formula  space group  system  method  remark  result
monoclinic ordered Sn0.5Ge0.25Si0.25  C2, monoclinic  uniaxial strain ∥ [100]: +2.4%, transverse dimensions constant  PET-OMat-S (machine-learned potential)  without LO-TO splitting  top optical phonon 392 cm⁻¹
rhombohedral potassium terbium sulfide (KTbS2)  R-3m, rhombohedral  -  CAM-B3LYP  -  net moment 1.5 μB per atom
Ga2B3As3Sb2  Imm2  at 16 GPa  HSE12s  -  calculated band gap 0.0 eV
monoclinic ordered In0.75Ga0.25Te0.5Se0.25S0.25  Cm, monoclinic  [001], [010] shear strain component = +4.5%  HSE06+D3(BJ)  -  calculated smallest direct gap 1.120 eV; energy relative to the unstrained cell 4.686 meV/atom; shear stress 1.128 GPa
LaAlTa2O8  Imm2  -  hybrid DFT (HSE06)  -  volume 13 Å³ per atom
cubic barium hexafluorotitanate (BaTiF6)  Fm-3m, cubic  -  PET-MAD-S 1.6 (machine-learned potential)  -  volume 23 Å³ per atom
trigonal SrBiAsO6  P312, trigonal  +2.4% (0001) biaxial strain  BLYP  -  volume 16 Å³ per atom
orthorhombic intermetallic Y2Ni2Sn  Immm, orthorhombic  -  DFT (r2SCAN)  -  density of states within about 0.2 eV of the Fermi level 0.647 states/eV per atom